Computed values

Formula & Space group & Method & Result \\
\hline
rhombohedral Mg3Pt2Zr2 & R-3m & DFT-r2SCAN & states at the Fermi level 0.50 per eV per atom \\
tetragonal AlCr4Nb5 & P4/mmm & DFT-r2SCAN & mean Bader basin volume (Nb) 16.3 Å³; mean Bader basin volume (Cr) 14.0 Å³; mean Bader basin volume (Al) 15.2 Å³ \\